First-principles data

At the RPBE level, O at the Σ17 (530)[001] symmetric tilt grain boundary in bcc Mo (one solute atom per 0.87 nm²) (remark: only its sign in r2SCAN was checked against measurements) shows a Rice-Wang change in cleavage work per impurity atom (negative when embrittling), impurity left in place on cleavage of -2.13 eV. According to RPBE, interstitial B at the coincidence interface of Si-terminated CoSi2(111) with Ti(0001) (one solute atom per 0.86 nm², matched at 7:12 surface cells, rotated by 10.9°, Ti strained by -2.2% and -2.2%) (remark: the same calculation in r2SCAN missed its lab check; an idealized interface, with no sites tried inside the Ti; the partner has distorted; the fracture surfaces are metastable; the interface was relaxed in a higher electronic state; the conductor would break within itself first) has a Δ(2γ_int) per solute atom in the Rice-Wang model, solute on the Ti fracture surface (negative = embrittling) of -0.22 eV. At the DFT-r2SCAN level, Cd segregated at the Σ7 (321)[-111] symmetric tilt grain boundary in fcc Al (areal solute density 1/1.19 nm⁻²) (remark: only its sign was checked against measurements) shows a Rice-Wang change in cleavage work per impurity atom (negative when embrittling), impurity left in place on cleavage of -0.17 eV and a ΔW<sub>sep</sub> (solute at its as-cleaved surface site) of -0.02 J/m2. According to DFT-PBEsol, Si occupying Ru sites at the coincidence-lattice interface of RuAl(110) against Ti-terminated TiN(111) (A = 1.64 nm² per solute, coincidence lattice of 13:21 surface meshes, azimuthal rotation 11.3°, TiN strained by 1.7% and -1.2%) (remark: the same calculation in r2SCAN missed its lab check; an idealized interface, with no sites tried inside the TiN; the conductor would break within itself first) has a Rice-Wang embrittlement energy per solute atom, signed negative for embrittlers and positive for cohesion enhancers, solute ending up on the RuAl fracture surface of -1.01 eV. According to DFT-r2SCAN, Cl at the coincidence interface of Rh(111) with N-terminated wurtzite AlN(000-1) (one solute atom per 0.75 nm², matched at 4:3 surface cells, rotated by 30°, AlN strained by -0.1% and -0.1%) (remark: this method missed its lab check; an idealized interface, with no sites tried inside the AlN; includes a transfer of charge that parted faces wouldn't have) has a Rice-Wang embrittlement energy per solute atom, signed negative for embrittlers and positive for cohesion enhancers, solute ending up on the AlN fracture surface of -2.37 eV and a change in interfacial work of separation ΔW<sub>sep</sub> per area, solute on the AlN side after fracture of -0.51 J/m2. At the DFT-PBEsol level, Cl substituting for Al at the coincidence interface of Al-terminated θ-CuAl2(001) with O-terminated α-quartz SiO2(0001) (A = 1.08 nm² per solute, coincidence lattice of 3:5 surface meshes, azimuthal rotation 15°, SiO<sub>2</sub> strained by 3.5% and -0.4%) (remark: the same calculation in r2SCAN missed its lab check; an idealized interface, with no sites tried inside the SiO2; the partner has distorted; the fracture surfaces are metastable; the conductor would break within itself first; the bare oxygen-rich face may have a lower form) shows a Rice-Wang embrittlement energy per solute atom, signed negative for embrittlers and positive for cohesion enhancers, solute ending up on the CuAl<sub>2</sub> fracture surface of -0.26 eV. At the DFT-r2SCAN level, Si at the (10-13)[1-210] symmetric tilt grain boundary of hcp Ru (areal solute density 1/0.67 nm⁻²) (remark: only its sign was checked against measurements; the host has moments that may be an artifact) shows a Δ(2γ_int) per solute atom in the Rice-Wang model, solute at its most stable site on either fracture surface (negative = embrittling) of -0.89 eV and a ΔW<sub>sep</sub> per unit area with the solute on its preferred fracture surface, at the most stable site of -0.21 J/m2. According to DFT-r2SCAN, S substituting for Si at the coincidence interface of B20 CoSi(001) with Ru(0001) (1 solute per 0.96 nm², 5:15 surface unit cell match, twist angle 11.6°, Ru strain 2.5% and -1.4%) (remark: this method missed its lab check; an idealized interface, with no sites tried inside the Ru; the host has moments that may be an artifact; the interface was relaxed in a higher electronic state; the conductor would break within itself first) has a Rice-Wang embrittlement energy per solute atom, signed negative for embrittlers and positive for cohesion enhancers, solute ending up on the CoSi fracture surface of -1.31 eV and a change in interfacial work of separation ΔW<sub>sep</sub> per area, solute on the CoSi side after fracture of -0.22 J/m2. According to DFT-PBEsol, titanium at the coincidence-site-lattice interface between copper (111) and titanium-terminated TiN(111) (A = 0.66 nm² per solute, coincidence lattice of 4:3 surface meshes, azimuthal rotation 30°, TiN strained by -2.4% and -2.4%) (remark: the same calculation in r2SCAN missed its lab check; an idealized interface, with no sites tried inside the TiN; the conductor would break within itself first) has a Δ(2γ_int) per solute atom in the Rice-Wang model, solute on the Cu fracture surface (negative = embrittling) of 0.11 eV. According to DFT-PBEsol, nickel at the coincidence-lattice interface of molybdenum (110) with the oxygen-terminated (0001) face of α-quartz SiO<sub>2</sub> (A = 1.19 nm² per solute, coincidence lattice of 17:6 surface meshes, azimuthal rotation 4.7°, SiO<sub>2</sub> strained by -0.9% and -4.3%) (remark: the same calculation in r2SCAN missed its lab check; an idealized interface, with no sites tried inside the SiO2; the partner has distorted; the conductor would break within itself first; the fracture surfaces are metastable; the bare oxygen-rich face may have a lower form) has a Δ(2γ_int) per solute atom in the Rice-Wang model, solute on the Mo fracture surface (negative = embrittling) of -0.85 eV. According to DFT-PBEsol, Cl substituting for Co at the Σ9 (221)[1-10] symmetric tilt grain boundary in fluorite CoSi2 (areal solute density 1/1.27 nm⁻²) (remark: not checked against measurements) has a Rice-Wang change in cleavage work per impurity atom (negative when embrittling), impurity left in place on cleavage of -3.82 eV. At the rev-vdW-DF2 level, interstitial O at the coincidence interface of Pnma NiSi(010) with two sheets of graphene (one solute in every 1.13 nm², 4:21 surface cells coincident, 12.6° twist, graphene lattice strained by 2.4% and 1%) (remark: the same calculation in r2SCAN missed its lab check; an idealized interface, with no sites tried inside the graphene) shows a Rice-Wang strengthening energy η per solute atom (η < 0 for embrittlement, solute on the graphene side after separation) of 4.26 eV. According to RPBE, Al on the Ni site at the Σ11 (113)[1-10] symmetric tilt grain boundary in fluorite NiSi<sub>2</sub> (areal solute density 1/0.72 nm⁻²) (remark: not checked against measurements) has a Δ(2γ_int) per solute atom in the Rice-Wang model, solute at its most stable site on either fracture surface (negative = embrittling) of -1.12 eV. According to RPBE, Te solute atom in the Σ9 (221)/[1-10] symmetric tilt GB of face-centred cubic Cu (areal solute density 1/0.77 nm⁻²) (remark: only its sign in r2SCAN was checked against measurements) has a Δ(2γ_int) per solute atom in the Rice-Wang model, solute at its most stable site on either fracture surface (negative = embrittling) of -2.17 eV. At the DFT-PBEsol level, B interstitial at the (112)[1-10] symmetric tilt GB in C11b WSi<sub>2</sub> (areal solute density 1/0.82 nm⁻²) (remark: not checked against measurements) shows a Δ(2γ_int) per solute atom in the Rice-Wang model, solute at its most stable site on either fracture surface (negative = embrittling) of -0.49 eV. According to RPBE, C at the Ir(111)/TiN(111) coincidence interface with N-terminated TiN (A = 1.02 nm² per solute, coincidence lattice of 16:13 surface meshes, azimuthal rotation 13.9°, TiN strained by 0.8% and 0.8%) (remark: the same calculation in r2SCAN missed its lab check; an idealized interface, with no sites tried inside the TiN) has a Rice-Wang embrittlement energy per solute atom, signed negative for embrittlers and positive for cohesion enhancers, solute ending up on the TiN fracture surface of -0.36 eV.